{"compound": "Zn₃HgS₂Se₂", "space_group": "Pm", "system": "+3% uniaxial strain parallel to [100]", "method": "MACE-MPA-0 (machine-learned potential)", "lowest zone-centre optic mode frequency (negative when imaginary) [cm^-1]": 32.49}